In experiments on Cs2CdSn3Se8 (P212121), the band gap is 2.16 eV (orthorhombic). At the HSE06 with spin-orbit coupling level, orthorhombic Cs2CdSn3Se8 (P212121, No. 19) (based on the r²SCAN-rVV10 crystal structure) shows a calculated minimum direct band gap of 1.93 eV.